First-principles data

| Formula | Symmetry | Case | Method | Remark | Result |
|---|---|---|---|---|---|
| Ta diffusion along the (21-31) twin boundary in hcp Ru | - | - | RPBE | the same calculation in r2SCAN missed its lab check | ΔE_sub of Ta relative to the most stable Ta state there 0.00 eV; relative energy of the substitutional Ta–vacancy pair on Ru sites, referenced to the most stable Ta state there 0.97 eV; interstitial or interstitialcy Ta defect energy, with the most stable Ta state there as zero 1.43 eV |
| gaseous SbCl2(NEtMe) | - | name: dichloro(ethylmethylamido)antimony | G0W0@ωB97X-D3(BJ)//ωB97X-D3(BJ) | - | binding energy of occupied level 1 counted down from the HOMO, degenerate levels counted once 9.0 eV |
| GaN(0001) with θ(Cl) = 3/4 ML, 1 ML being one per top Ga | - | recoil ejection of GaCl from the surface, outward-normal kick to the whole GaCl group incl. shared ligands, 3 Ga-N, 1 Ga-Cl and 1 Cl-Ga bonds to the surface, Ga 2.12 Å below the highest atom, 1.05 nm² cell, 0 K | r2SCAN | not checked against measurements | unrelaxed binding energy of GaCl (cost of removal as a neutral unit, all atoms fixed) 7.63 eV |
| α-AlF3(01-12) with an added AlF3 monomer | - | ligand transfer F* + TiCl4 → Cl* + TiFCl3, which hands Cl to the added Al atom (originally bonded to 5 F; already with 1 Cl in place of as many F), in-plane supercell area: 1.92 nm2 | RPBE//r2SCAN+rVV10 | not checked against measurements | adsorption energy E_ads prior to reaction, with negative values for exothermic adsorption 0.04 eV; reaction energy at infinite separation of both reactants and products 0.33 eV; final-state energy before desorption, relative to the separated reactants -0.15 eV; desorption energy (E_des) of the gas-phase product 0.48 eV |
| Co(CO)3(NO)* → Co(CO)3* + NO* on the (110) face of CoAl, Al/Co-terminated, with 4.4 CH3 nm⁻² preadsorbed | - | periodic surface cell of 0.91 square nanometres | r2SCAN+rVV10//rev-vdW-DF2 | the same calculation in rev-vdW-DF2 missed its lab check on clean surfaces' barriers; the barrier may be too high, as the path starts above the reactants' lowest state; the saddle has no imaginary mode on a rigid slab; the energy of spin polarization is rev-vdW-DF2's; the layer rearranges into a higher form than its reference, and a lower one may exist; the slab's lower magnetic state isn't used | apparent activation energy relative to the gas-phase reactant -1.96 eV |
| CH2CH2OH on Mo(110) precovered with 1.7 ethylbenzene molecules per nm² | - | 1.75 nm² cell, PhEt: ethylbenzene | RPBE//rev-vdW-DF2 | the same calculation in rev-vdW-DF2 missed its lab check on clean surfaces; the search may have missed a lower arrangement of the layer | ΔE_form with CH4, H2O and H2 gases as the energy reference 2.58 eV |
| cubic Y2O3 | Ia-3 | Ca on Y's site next to Ge on Y's site, charge +1, spin 1/2, on the Y site with 6 O at a mean 2.28 Å and the Y site with 6 O at a mean 2.28 Å, about C1 symmetry | HSE06 | - | N↑ − N↓ summed over all Ca atoms 0.00 electrons; N↑ − N↓ summed over all Ge atoms 0.00 electrons; N↑ − N↓ summed over all O atoms 1.03 electrons; N↑ − N↓ summed over all Y atoms -0.02 electrons |
| H loss from Si3H8* to give SiH3SiHSiH3* and H* on the Si-terminated (110) facet of Mo3Si already carrying 7.4 Br adatoms per nm² | - | periodic surface cell of 1.35 square nanometres | harmonic transition-state theory on r2SCAN+rVV10//rev-vdW-DF2 | the same calculation in rev-vdW-DF2 missed its lab check on clean surfaces' barriers; the layer rearranges into a higher form than its reference, and a lower one may exist; the saddle has no imaginary mode on a rigid slab | log10(k_rev/s⁻¹) at 300 °C, per site at unit coverages 8.3 |
| reaction Ti(NH3)CpCl* → Ti(NH2)CpCl* + H* on N/Ti-terminated TiN(100) | - | - | RPBE//rev-vdW-DF2 | this method puts whole depositions too far uphill | reaction energy at infinite separation of the adsorbed species -0.62 eV |
| α-cristobalite SiO2(101) with 4.9 single silanols per nm² | - | reaction O-MoCl4* + H2O2 → O-MoCl3(OOH)* + HCl (co-reactant's ligand exchange; following O-H* + MoCl5 → O-MoCl4* + HCl; the grafted Mo is bonded to one O of the surface), 1.63 nm² cell | r2SCAN+rVV10 | the saddle may be that of another motion | transition-state interatomic distance of the Mo–O bond made in the reaction 1.89 Å; transition-state interatomic distance of the H–O bond made in the reaction 0.96 Å; transition-state interatomic distance of the H–Cl bond made in the reaction 1.29 Å; R(O-H) in the transition-state geometry, shorter of the two bonds broken 2.21 Å; TS bond length of the longer of the two O–H bonds that are cleaved 2.68 Å; TS bond length of the Mo–Cl bond that is cleaved 2.72 Å |
| amorphous 5:1:6 indium-gallium-zinc oxide | - | In atom (bonded to 5 O; 2.68 Å from the defect) at two interstitial H from a split H2 (charge 0; as one H on metal and a hydroxyl; the metals nearest to either H are Zn at 1.7 Å, Zn at 1.8 Å, In at 2.7 Å, Zn at 2.7 Å and Zn at 2.7 Å) | r2SCAN | such values missed their lab check, which had only other elements; a learned potential made the glass | QCC C_Q for In-115 -186 MHz; electric-field-gradient (EFG) asymmetry η 0.68 |
| Si(OSiH3)(OH)2-OH + 2 HF reaction (aqueous, Si-O cleavage, SiO2 cluster model) | - | explicit solvation by 3 extra waters, 1 molar etchant in preassociated form, associative channel | LC-ωPBE-D3(BJ)/SMD//B3LYP-D4 | this method missed its lab check; the change with temperature is unreliable | log₁₀(k_TST/s⁻¹) per bond (80 °C, [preassociated etchant] = 1 M) 1.9 |
| Dy-doped anatase TiO2 with 1 Dy on the Ti sublattice and 1 H at interstitial sites per 16 f.u. | - | most stable configuration found, fully relaxed, Pm symmetry, ideal anatase axes, a ≤ b | PBEsol | the same calculation in r2SCAN+rVV10 missed its lab check; functionals disagree on whether it's polar | wavenumber of the soft transverse optical phonon polarised along a 235 cm-1; soft-mode frequency ωs in the b direction 227 cm-1; soft-mode wavenumber along c 269 cm-1; proportion of the ionic dielectric response along a arising from the soft phonon 0.50; soft-mode fraction of the ionic dielectric constant along b 0.11; fraction of the c-axis ionic permittivity due to the soft mode 0.14 |
| wurtzite BeO | P63mc | Cd on Be's site next to a vacancy of Be, in the lowest form on its migration path | PBEsol | a rival form or path lies close; not checked against measurements | defect relaxation volume in charge state -2 at EF = E_VBM 19.2 Å3; relaxation volume of the defect with charge -2, electron chemical potential at the CBM 3.8 Å3 |
| bare (10-10)-oriented β-Si3N4 surface | - | Zn atom (in C2H5Zn; bonded to C, and to 2 N of the surface) of reacted ZnEt2 (split into C2H5Zn (on N) and C2H5 (on Si)), coverage = 0.76/nm2 | r2SCAN ΔSCF on r2SCAN+rVV10 geometries | not checked against measurements; other products may be lower | core-level Zn 2p3/2 binding-energy shift relative to Zn bonded to 2 C in gaseous ZnEt2 -1.28 eV; initial-state part of the Zn 2p3/2 shift (relative to Zn bonded to 2 C in gaseous ZnEt2) -0.02 eV; final-state (screening) part of the Zn 2p3/2 shift (relative to Zn bonded to 2 C in gaseous ZnEt2) -1.26 eV |
| amorphous 4:1:1 indium-gallium-zinc oxide | - | Zn atom (neighbours O at 1.87, 2.00, 2.04 and 2.15 Å; nearest metal In at 3.11 Å; 2.43 Å from the defect) at interstitial H (charge +1; as a hydroxyl; nearest metals Zn at 2.4 Å, Zn at 2.5 Å, In at 2.6 Å, Ga at 2.6 Å and Ga at 2.8 Å) | r2SCAN | such values missed their lab check; a learned potential made the glass | nuclear quadrupole coupling constant C_Q of ⁶⁷Zn -28.6 MHz; electric-field-gradient (EFG) asymmetry η 0.37 |
| reactant complex of the gas-phase silylation Co(tmeda)Cl2 + SiHCl3 → Co(SiCl3)(tmeda)Cl + HCl | - | quartet; tmeda: tetramethylethylenediamine | PW6B95-D3(BJ)//ωB97X-D3(BJ) | not checked against measurements | enthalpy change from the free reactants at 298 K -25.2 kJ/mol |
| 4H-silicon carbide | P63mc | point defect Pd_Si, 4H structure, h site of the Si sublattice, defect charge +2, 1 × 10^20 defects per cm³, scattering by free carriers omitted, mean over directions | r2SCAN + T-matrix and Boltzmann transport | this method missed its lab check on dopants that give free carriers; the defect's scattering is probably a little low | lattice thermal conductivity κL at 200 K 248 W m⁻¹ K⁻¹; lattice thermal conductivity κL at 400 K 124 W m⁻¹ K⁻¹; lattice thermal conductivity κL at 600 K 87.1 W m⁻¹ K⁻¹ |
| hydrogen-containing Σ = 7 (321)[-111] symmetrical tilt boundary in face-centred cubic Ir | - | interstitial, 3.62 solute atoms/nm² | r2SCAN + Landauer transport | this method missed its lab check on pure metals' clean boundaries; may not be converged | increase in resistance-area product over the clean boundary -0.054 fΩ m²; resistance-area product 0.701 fΩ m²; mean electron reflectivity 58.4 %; conductance per area from the Landauer formula 0.8335 ×10¹⁵ S/m² |
| reaction SiCl4* → SiCl3* + Cl* on Si-terminated tetragonal WSi2(112) precovered with 4.8 CH3 per nm² | - | periodic surface cell of 1.24 square nanometres | RPBE//rev-vdW-DF2 | only an estimate, as no saddle converged; the clean surface's value is doubtful; it binds differently on the clean surface | TS energy shift, covered minus clean surface, gas-referenced 1.47 eV |
| Ge-Se bond-breaking step in wet etching of GeSe (modeled by the GeH2(OH)-SeGeH3 cluster) by liquid water | - | model with 3 extra explicit waters, reacting directly in pure water without forming an adduct | ωB97M-V/SMD//B3LYP-D4 | this method missed its lab check | ΔEel(separated reactants → reactant complex) -36.5 kJ/mol; transition-state electronic energy relative to separated reactants, Ge-O bond making, Ge-Se scission and H transfer 22.8 kJ/mol; Eel(product complex) − Eel(separated reactants) 2.8 kJ/mol |
| reaction Ru(chd)(CO)3* → Ru(chd)(CO)2* + CO* on Al-terminated RuAl(100) precovered with 22.3 Ru per nm² | - | 1.61 nm² cell, chd: 1,3-cyclohexadiene | rev-vdW-DF2 | this method missed its lab check on clean surfaces' barriers; the barrier may be too high, as the path starts above the reactants' lowest state; the search may have missed a lower arrangement of the layer; it binds differently on the clean surface | TS energy shift, covered minus clean surface, gas-referenced -3.99 eV |
| interstitially incorporated Rh in amorphous GeO2 | - | charge state +2, EF at midgap, averaged over the lowest-energy site of each cell | r2SCAN | not checked against measurements; a learned potential made the glass | solution energy relative to bulk Rh 2.31 eV; solution energy relative to a free Rh atom -3.10 eV |
| diamond-cubic Ge | Fd-3m | C on Ge's site next to C on Ge's site, net spin 1 μB at charge -1 and 0 μB at charge -2 | r2SCAN + one-dimensional multiphonon theory with HSE06 coupling | the spin is unsure; the pair isn't bound at some charges; one charge would lose its carrier to a band; from an extrapolated curve; other routes probably dominate; such values missed their lab check badly, and real capture can be far faster | σp (direct multiphonon, 300 K, q = -2) 2.3e-20 cm² |